Computed values

1. (111) face of TiN with NH filling all positions of the missing next nitrogen layer, C atom (in CH3O3S, which has no bond to the surface; bonded to 3 H and S) of reacted MeSO3H (split into CH3O3S (with no bond to the surface) and H (on N)), coverage 1.08 × 10¹⁴ cm⁻²: r2SCAN ΔSCF on r2SCAN+rVV10 geometries (remark: not checked against measurements; an idealized termination; other products may be lower) initial-state part of the C 1s shift (relative to C bonded to 3 H and S in gaseous MeSO3H, after adding the adsorbate-free surface's work function) -2.57 eV